DFT results

At the r2SCAN + one-dimensional multiphonon theory with HSE06 coupling level, the point defect C_i in wurtzite AlN [#186] (total spin moment of 1 μB in the +1 charge state and 2 μB in the 0 charge state) (remark: the spin is unsure; other routes probably dominate; such values missed their lab check badly, and real capture can be far faster) shows a direct MPE electron capture cross section at 300 K (initial charge +1) of 7.5e-21 cm². At the B3LYP-D4/C-PCM with no outer waters level, aqueous [Pd(C3H4N2)(OH)(H2O)2]⁺ (square planar, singlet, ligand bound by 1 ring N, protonated at ring N; ligand, in any protonation state: pyrazole) shows a palladium–ring nitrogen bond length of 1.994 Å, a Pd–OH bond length of 1.971 Å, a distance from Pd to the nearest coordinated water oxygen of 2.090 Å and a d_max(Pd–OH2) of 2.109 Å. According to ωB97M-V/SMD//B3LYP-D4, the aqueous cleavage of the Si-Ge bond of Si(OSiH3)3-GeH3 (a cluster model of SiGe under its native oxide) by HF (1 M etchant, 3 more waters treated explicitly, associative channel) (remark: this method missed its lab check) has an Eel(reactant complex) − Eel(separated reactants) of -26.6 kJ/mol, an electronic energy of the first saddle point (Si–F bond making with H transfer) relative to the separated-reactant asymptote of -10.5 kJ/mol, an electronic energy of adduct IM1 with respect to the separated reactants of -16.3 kJ/mol, a ΔE(TS2, Si–Ge cleavage) relative to separated reactants of 13.1 kJ/mol, an electronic energy of the hydrogen-transfer transition state (TS3) referenced to the infinitely separated reactants of -15.8 kJ/mol and a ΔE_elec of the product complex vs. separated reactants of -136.4 kJ/mol. According to RPBE, Co segregant at the Σ3 (111)[1-10] STGB in bcc W (areal solute density 1/0.70 nm⁻²) (remark: only its sign in r2SCAN was checked against measurements) has a ΔW_sep per solute atom (Rice-Wang), solute at the most stable site of either fracture surface, negative for embrittlement of 0.31 eV. At the LAK on r2SCAN geometries level, a Ga atom (bonded to 5 O; 3.94 Å from the defect) at an O vacancy holding one H (charge +1; as H on metal; the missing O was bonded to 2 In and 1 Ga; nearest metals Ga at 1.9 Å, In at 2.1 Å, In at 2.7 Å, In at 3.5 Å and In at 3.6 Å) in InGaZnO4 with an amorphous structure (remark: such values missed their lab check; a learned potential made the glass) shows a ⁷¹Ga quadrupolar coupling constant C_Q of -13.5 MHz. According to RPBE ΔSCF on r2SCAN+rVV10 geometries, a surface Mo atom (bonded to O and 10 Mo, and to O and C of the adsorbate; 1.1 Å below the adsorbate-free surface's top heavy atom) beside intact adsorbed W(CO)6 on O-covered Mo(110) (0.50 ML, threefold sites, 2×1) (surface concentration Γ = 0.89 nm⁻²) (remark: its lab check passed, but had no case like this; at best metastable, as a reacted form is lower) has a BE(Mo 3d5/2) relative to the Fermi edge with single-line experimental calibration of 228.24 eV and a Mo 3d5/2 binding energy shift relative to the substrate peak of 0.34 eV. At the r2SCAN with HSE06 band edges level, the point defect Cl_As in zinc blende GaAs (remark: spin-orbit coupling matters here, and is left out) shows a (+2/0) defect level above the top of the valence band of 1.03 eV and a (+2/0) defect level below the bottom of the conduction band of 0.33 eV. At the RPBE ΔSCF on r2SCAN+rVV10 geometries level, an S atom (in C2H5S; bonded to C, and to 3 Co of the surface) of the adsorbed product of the step EtSH → SEt* + H* (EtSH dissociates at a bond to H) on adsorbate-free Co (0001) facet (surface concentration Γ = 1.19 nm⁻²) (remark: not checked against measurements; the product may have lower forms) shows a core-level S 2p3/2 binding-energy shift (relative to S bonded to H and C in gaseous EtSH, after adding the adsorbate-free surface's work function) of -2.17 eV. According to ωB97M-V/SMD//B3LYP-D4 with no outer waters, the [FeCl2(OH)(H2O)2] species in an aqueous medium (distorted trigonal bipyramidal, sextet) has a smallest Fe–Cl Wiberg bond index (WBI) of 0.50, a largest Wiberg index of any bond between iron and chlorine of 0.51, a Wiberg bond order of the Fe–hydroxide bond of 0.63, a smallest Wiberg bond order among the Fe–OH2 bonds of 0.14 and a maximum Fe–OH₂ Wiberg bond index of 0.21. According to detailed balance with unit sticking on optB88-vdW//rev-vdW-DF2, SiO* on Rh(111) (remark: the same calculation in rev-vdW-DF2 missed its lab check on binding energies) has a log10 of the rate constant for desorption in s⁻¹ at 200 °C of -13.4, a log10 of the rate constant for desorption in s⁻¹ at 300 °C of -8.3 and a log10 of the rate constant for desorption in s⁻¹ at 400 °C of -4.8. According to DFT (r2SCAN), oxygen vacancy in 1:3:2 amorphous In-Ga-Zn oxide (In:Ga:Zn cation ratio) (S8 (168-atom structural model)) (remark: a learned potential made the glass; not checked against measurements) has a long-range Em from the lowest-energy site in the +2 charge state of 1.54 eV. At the RPBE level, the exchange of a host La atom with a neighboring La vacancy in cubic Al2La [#227] (hop length 3.52 Å, hop vector (0.25, 0.25, 0.25) in units of the lattice vectors a, b, c) (remark: not checked against measurements) shows an activation barrier for the jump of 0.55 eV.